Simulation summary

formula & space group & method & remark & formation energy from the elements [eV atom⁻¹] \\
\hline
Cs2SI4 & I4/mmm & hybrid DFT (HSE06) & - & -0.95 \\
monoclinic MgZn₃STe₃ & Pm & DFT (r2SCAN) & - & -0.74 \\
tetragonal ZrTaNb₂N₄ & P4mm & DFT (LDA) & doubtful: it includes the strain energy of another functional's geometry & -1.80 \\
tetragonal Y₃LuZn₂In₂ & I4mm & hybrid DFT (HSE06) & - & -0.50 \\
monoclinic Tl₃TeCl & C2/m & r²SCAN+rVV10 & - & -0.60 \\
cubic Ta₃Ru & Fm3̄m & hybrid DFT (HSE06) & doubtful: it includes the strain energy of another functional's geometry & -0.29 \\
orthorhombic CsCuCdS₂ & Cmme & DFT (LDA) & doubtful: it includes the strain energy of another functional's geometry & -0.77 \\
BaAu2Sn2 & P21/m & TM & - & -0.62 \\
tetragonal ZnSc₂Zr & P4/mmm & DFT (r2SCAN) & - & -0.21 \\
tetragonal HfPS & P4/nmm & MACE-MPA-0 (machine-learned potential) & - & -1.16 \\
La2Mn4AlGa3C2 & I4mm & DFT (r2SCAN) & - & -0.38 \\
orthorhombic GaAl₂Sb₃ & Immm & WC & doubtful: it includes the strain energy of another functional's geometry & 0.01 \\
Ba5SrB2P2O6 & P-6m2 & MACE-MPA-0 (machine-learned potential) & - & -2.36 \\
tetragonal RbAuS₂ & P4/mbm & SevenNet-l3i5 (machine-learned potential) & - & -0.59 \\
Mg3Cd2ZnTe6 & P3m1 & DFT-PBEsol & - & -0.59 \\
rhombohedral Ca₂AuP & R3m & DFT (r2SCAN) & - & -1.01 \\
monoclinic Pb₂CaMoO₆ & C2/m & optB86b-vdW & doubtful: it includes the strain energy of another functional's geometry & -2.11 \\
CuInBi & P63mc & MS-B86bl & - & 0.10 \\
trigonal PbHgSe₂ & P3m1 & DFT (r2SCAN) & - & -0.35 \\
rhombohedral Nd₆IrO₁₂ & R3̄ & SevenNet-0 (machine-learned potential) & - & -2.86 \\
cubic Sc₂AlIn & Fm3̄m & DFT-PBEsol & - & -0.45 \\
rhombohedral FrRb₂Ag₃As₂ & R3̄m & hybrid DFT (HSE06) & - & -0.40 \\
MgTlInZnF6 & F-43m & DFT (r2SCAN) & - & -2.65 \\
orthorhombic MgTiAg₄ & Cmmm & rVV10 & doubtful: it includes the strain energy of another functional's geometry & -0.04 \\
cubic MgCd₃S₄ & P4̄3m & DFT-PBEsol & - & -0.82 \\
monoclinic CaOCl & C2/m & DFT (r2SCAN) & - & -2.42 \\
monoclinic In₂Ga₄AsP₃BiSb & C2 & hybrid DFT (HSE06) & - & -0.26 \\
cubic SrSn₃Se₄ & Pm3̄m & DFT (LDA) & - & -0.85 \\
trigonal Pd₂AuIn₂ & P3m1 & DFT (r2SCAN) & - & -0.45 \\
tetragonal Pd₅CdP & P4/mmm & hybrid DFT (HSE06) & - & -0.63 \\
orthorhombic Ti₂TaW₃ & Cmmm & vdW-DF-C09 & - & 0.00 \\
Pb5Si3 & P-43m & DFT (r2SCAN) & - & 0.39 \\